Formula, Space group, Case, Method, Remark, Effective activation energy for diffusion via the Lu interstitial at 300 °C (formation + migration) [eV]
cubic Al2Lu, "Fd-3m, No. 227", 0.2 at% Al above stoichiometry, RPBE + dilute-defect thermodynamics, the same calculation in r2SCAN missed its lab check on diffusion in compounds; a lower path may exist, 7.07